RuO4 + CO → RuO3 + CO2 (O transfer, gas phase) by ωB97M-V//ωB97X-D3(BJ) (remark: this method missed its lab check on transition metals' reaction enthalpies) => ΔH of reaction at 298 K -214.2 kJ/mol, Δ_rG(100 °C, 1 bar) -220.0 kJ/mol, Δ_rG(200 °C, 1 bar) -221.4 kJ/mol, Δ_rG(300 °C, 1 bar) -222.6 kJ/mol, Δ_rG(400 °C, 1 bar) -223.8 kJ/mol
the gas-phase protolysis CoCp(CO)2 + CH3OH → Co(CH3O)(CO)2 + CpH by r2SCAN-D4//ωB97X-D3(BJ) (remark: the same calculation in ωB97M-V missed its lab check on transition metals' reaction enthalpies) => ΔH of reaction at 298 K 173.2 kJ/mol
gas-phase reaction Ti(C6H6)2 → Ti(C6H6) + C6H6 by r2SCAN+rVV10//PBE0-D3(BJ) (remark: not checked against measurements; a ground state's spin is unsure) => molar reaction enthalpy at 298 K 319.2 kJ/mol
insertion channel of the gas-phase SiF2 + ScCl3 reaction leading to Sc(SiClF2)Cl2 by ωB97M-V//ωB97X-D3(BJ) (remark: this method missed its lab check on transition metals' reaction enthalpies; the bond is only partly broken in the product) => ΔH of reaction at 298 K -64.8 kJ/mol, Δ_rG(100 °C, 1 bar) -6.2 kJ/mol, Δ_rG(200 °C, 1 bar) 10.0 kJ/mol, Δ_rG(300 °C, 1 bar) 26.2 kJ/mol, Δ_rG(400 °C, 1 bar) 42.3 kJ/mol
the gas-phase reaction RhH(PF3)4 + NH3 → Rh(NH2)(PF3)4 + H2 by PBE0-D3(BJ) (remark: not checked against measurements; a species has a lower, rearranged form) => enthalpy change of the reaction at 298 K 285.1 kJ/mol, reaction entropy at 298 K and 1 bar 14 J/(mol K)
the gas-phase reaction SiCl3(CH2CH2CH3) + Si(OSiH3)3 → SiCl2(CH2CH2CH3) + SiCl(OSiH3)3, second reactant: a molecular model of an E′ centre, which is a threefold Si with an unpaired electron; surface modeled: silica by PBE0-D3(BJ)//ωB97X-D3(BJ) (remark: not checked against measurements) => ΔH of reaction at 298 K -31.2 kJ/mol
gas-phase reaction Mg(hfac)2 + H2O → Mg(OH)(hfac) + Hhfac, hfac: hexafluoroacetylacetonato by PBE0-D3(BJ) (remark: not checked against measurements) => enthalpy change of the reaction at 298 K 158.3 kJ/mol, reaction entropy at 298 K and 1 bar 70 J/(mol K)
metathesis reaction SnCl2 + BH3 → SnHCl + BH2Cl in the gas phase by r2SCAN-D4//ωB97X-D3(BJ) (remark: not checked against measurements) => ΔH of reaction at 298 K 51.3 kJ/mol